Computed values

rutile titanium(IV) oxide in No. 136, Ru-on-Ti substitution (Ru_{Ti}), charge 0, spin 1, about D2h symmetry, nucleus: O with 3 Ti at 1.91 to 1.99 Å, 5.39 Å from the atom with the most spin, mean of 4 alike
functional: HSE06
¹⁷O HFC principal value Aii (lowest in magnitude): -0.04 MHz
intermediate-magnitude principal value of the ¹⁷O hyperfine tensor: 0.05 MHz
principal component of A(¹⁷O) with the largest absolute value: -0.69 MHz
A_iso^core(¹⁷O): 0.19 MHz

α-Al2O3 in R-3c, Ga on Al's site next to interstitial O, charge +1, spin 1/2, about C1 symmetry, nucleus: O with 1 O at 1.32 Å and 1 Al at 1.77 Å, part of the defect and with the most spin
functional: HSE06
¹⁷O HFC principal value Aii (lowest in magnitude): 57.1 MHz
intermediate-magnitude principal value of the ¹⁷O hyperfine tensor: 58.4 MHz
principal component of A(¹⁷O) with the largest absolute value: -238 MHz
A_iso^core(¹⁷O): 81.9 MHz

bixbyite yttrium sesquioxide, Zn-on-Y substitution (Zn_{Y}), charge +2, spin 3/2, on the Y site with 6 O at a mean 2.28 Å, about C3 symmetry, nucleus: O with 3 Y at 2.30 to 2.39 Å, with the most spin, mean of 3 alike
functional: HSE06
remark: a lower, rearranged state exists; the ground state is unsure
¹⁷O HFC principal value Aii (lowest in magnitude): 27.2 MHz
intermediate-magnitude principal value of the ¹⁷O hyperfine tensor: 27.7 MHz
principal component of A(¹⁷O) with the largest absolute value: -94.3 MHz
A_iso^core(¹⁷O): 34.5 MHz

alpha-quartz silicon(IV) oxide, O–Hf defect pair (Oᵢ–Hf_{Si}), charge +2, spin 1, about C1 symmetry, nucleus: O with 2 Si at 1.57 to 1.64 Å, 3.14 Å from the atom with the most spin
functional: HSE06
¹⁷O HFC principal value Aii (lowest in magnitude): -1.52 MHz
intermediate-magnitude principal value of the ¹⁷O hyperfine tensor: -1.67 MHz
principal component of A(¹⁷O) with the largest absolute value: -4.71 MHz
A_iso^core(¹⁷O): 0.54 MHz

monoclinic gallium sesquioxide, Zr–Be defect pair (Zr_{Ga}–Be_{Ga}), charge +1, spin 1/2, on the Ga site with 4 O at a mean 1.84 Å and the Ga site with 6 O at a mean 2.00 Å, about C1 symmetry, nucleus: O with 1 Be at 1.87 Å and 2 Ga at 2.11 Å, with the most spin
functional: HSE06
¹⁷O HFC principal value Aii (lowest in magnitude): 80.0 MHz
intermediate-magnitude principal value of the ¹⁷O hyperfine tensor: 81.1 MHz
principal component of A(¹⁷O) with the largest absolute value: -319 MHz
A_iso^core(¹⁷O): 114 MHz

ZrSiO₄ (zirconium(IV) silicate) in No. 141, H–La defect pair (Hᵢ–La_{Zr}), charge +1, spin 1/2, about C1 symmetry, nucleus: O with 1 Si at 1.67 Å and 2 Zr at 2.24 to 2.29 Å, 2.4 Å from the atom with the most spin
functional: HSE06
remark: this charge is never the stable one
¹⁷O HFC principal value Aii (lowest in magnitude): 13.4 MHz
intermediate-magnitude principal value of the ¹⁷O hyperfine tensor: 14.8 MHz
principal component of A(¹⁷O) with the largest absolute value: -171 MHz
A_iso^core(¹⁷O): 52.2 MHz

monoclinic zirconium(IV) oxide, Sc–C defect pair (Sc_{Zr}–C_{O}), charge +1, spin 1, on the O site with 3 Zr at a mean 2.09 Å, about C1 symmetry, nucleus: O with 1 Sc at 2.19 Å and 3 Zr at 2.19 to 2.24 Å, 2.68 Å from the atom with the most spin
functional: HSE06
¹⁷O HFC principal value Aii (lowest in magnitude): -5.23 MHz
intermediate-magnitude principal value of the ¹⁷O hyperfine tensor: -6.08 MHz
principal component of A(¹⁷O) with the largest absolute value: -13.0 MHz
A_iso^core(¹⁷O): 1.97 MHz

B1 magnesium monoxide, vacancy–Ti defect pair (V_{O}–Ti_{Mg}), charge 0, spin 1, about C4v symmetry, nucleus: O with 6 Mg at 2.09 to 2.12 Å, 3.59 Å from the atom with the most spin, mean of 4 alike
functional: HSE06
¹⁷O HFC principal value Aii (lowest in magnitude): -1.74 MHz
intermediate-magnitude principal value of the ¹⁷O hyperfine tensor: -1.79 MHz
principal component of A(¹⁷O) with the largest absolute value: -3.93 MHz
A_iso^core(¹⁷O): 0.36 MHz

HfZrO4 in Pc, S on O's site, polar orthorhombic phase, Hf and Zr in alternate (001) planes, charge +3, spin 1/2, on the O site with 2 Hf and 1 Zr at a mean 2.11 Å, about C1 symmetry, nucleus: O with 2 Hf at 2.01 to 2.14 Å and 2 Zr at 2.23 to 2.33 Å, 4.15 Å from the atom with the most spin
functional: HSE06
remark: this charge is never the stable one
¹⁷O HFC principal value Aii (lowest in magnitude): -1.35 MHz
intermediate-magnitude principal value of the ¹⁷O hyperfine tensor: -1.37 MHz
principal component of A(¹⁷O) with the largest absolute value: -10.2 MHz
A_iso^core(¹⁷O): 2.34 MHz

tetragonal SrTiO3 in I4/mcm, Ag on Ti's site, charge -2, spin 1/2, about Ci symmetry, nucleus: O with 1 Ti at 1.84 Å, 1 Ag at 2.07 Å and 4 Sr at 2.61 to 2.94 Å, 2.07 Å from the atom with the most spin, mean of 2 alike
functional: HSE06
remark: some of the distortion may be the host's own
¹⁷O HFC principal value Aii (lowest in magnitude): -56.9 MHz
intermediate-magnitude principal value of the ¹⁷O hyperfine tensor: -56.9 MHz
principal component of A(¹⁷O) with the largest absolute value: -113 MHz
A_iso^core(¹⁷O): 15.5 MHz

monoclinic HfO2 in P21/c, S on O's site next to Si on Hf's site, charge -1, spin 1/2, on the O site with 4 Hf at a mean 2.20 Å, about C1 symmetry, nucleus: O with 1 Si at 1.70 Å and 2 Hf at 2.12 to 2.13 Å, 1.7 Å from the atom with the most spin
functional: HSE06
remark: this charge is never the stable one
¹⁷O HFC principal value Aii (lowest in magnitude): -49.7 MHz
intermediate-magnitude principal value of the ¹⁷O hyperfine tensor: -50.8 MHz
principal component of A(¹⁷O) with the largest absolute value: -71.4 MHz
A_iso^core(¹⁷O): 4.43 MHz

HfSiO4 in I41/amd, Ti on Hf's site next to a vacancy of Hf, charge -1, spin 1/2, about C1 symmetry, nucleus: O with 1 Si at 1.69 Å and 1 Hf at 2.36 Å, with the most spin
functional: HSE06
remark: this charge is never the stable one
¹⁷O HFC principal value Aii (lowest in magnitude): 85.5 MHz
intermediate-magnitude principal value of the ¹⁷O hyperfine tensor: 88.7 MHz
principal component of A(¹⁷O) with the largest absolute value: -302 MHz
A_iso^core(¹⁷O): 109 MHz

c-diindium trioxide, O–Hf defect pair (Oᵢ–Hf_{In}), charge 0, spin 1/2, on the In site with 6 O at a mean 2.19 Å, about C1 symmetry, nucleus: O with 3 In at 2.11 to 2.23 Å and 1 Hf at 2.16 Å, 2.49 Å from the atom with the most spin
functional: HSE06
remark: this charge is never the stable one
¹⁷O HFC principal value Aii (lowest in magnitude): -2.45 MHz
intermediate-magnitude principal value of the ¹⁷O hyperfine tensor: -2.70 MHz
principal component of A(¹⁷O) with the largest absolute value: -15.5 MHz
A_iso^core(¹⁷O): 3.38 MHz

cubic boron nitride, S–O defect pair (S_{N}–O_{N}), charge +1, spin 1/2, about Cs symmetry, nucleus: O with 3 B at 1.54 to 1.55 Å, part of the defect, 2.11 Å from the atom with the most spin
functional: HSE06
remark: this charge is never the stable one
¹⁷O HFC principal value Aii (lowest in magnitude): -194 MHz
intermediate-magnitude principal value of the ¹⁷O hyperfine tensor: -195 MHz
principal component of A(¹⁷O) with the largest absolute value: -224 MHz
A_iso^core(¹⁷O): 4.25 MHz

hexagonal lanthanum sesquioxide, Ge–Ge defect pair (Ge_{La}–Ge_{La}), charge -1, spin 1/2, about C1 symmetry, nucleus: O with 1 Ge at 1.78 Å and 2 La at 2.42 to 2.59 Å, 1.78 Å from the atom with the most spin
functional: HSE06
remark: this charge is never the stable one
¹⁷O HFC principal value Aii (lowest in magnitude): -24.8 MHz
intermediate-magnitude principal value of the ¹⁷O hyperfine tensor: -25.1 MHz
principal component of A(¹⁷O) with the largest absolute value: -80.0 MHz
A_iso^core(¹⁷O): 14.7 MHz

wurtzite zinc monoxide, Mg–Cu defect pair (Mg_{Zn}–Cu_{Zn}), charge 0, spin 1/2, about C1 symmetry, nucleus: O with 4 Zn at 1.97 to 1.98 Å, 4.94 Å from the atom with the most spin
functional: HSE06
¹⁷O HFC principal value Aii (lowest in magnitude): -0.72 MHz
intermediate-magnitude principal value of the ¹⁷O hyperfine tensor: -0.74 MHz
principal component of A(¹⁷O) with the largest absolute value: -2.40 MHz
A_iso^core(¹⁷O): 0.38 MHz

argutite (germanium(IV) oxide), Co-on-Ge substitution (Co_{Ge}), charge -2, spin 3/2, about D2h symmetry, nucleus: O with 3 Ge at 1.86 to 1.90 Å, 4.38 Å from the atom with the most spin, mean of 2 alike
functional: HSE06
¹⁷O HFC principal value Aii (lowest in magnitude): -2.52 MHz
intermediate-magnitude principal value of the ¹⁷O hyperfine tensor: -2.61 MHz
principal component of A(¹⁷O) with the largest absolute value: -3.29 MHz
A_iso^core(¹⁷O): 0.02 MHz

rutile tin(IV) oxide, Ca-on-Sn substitution (Ca_{Sn}), charge 0, spin 1, about C2v symmetry, nucleus: O with 2 Sn at 2.13 to 2.14 Å and 1 Ca at 2.38 Å, with the most spin, mean of 2 alike
functional: HSE06
¹⁷O HFC principal value Aii (lowest in magnitude): 40.2 MHz
intermediate-magnitude principal value of the ¹⁷O hyperfine tensor: 42.0 MHz
principal component of A(¹⁷O) with the largest absolute value: -157 MHz
A_iso^core(¹⁷O): 56.3 MHz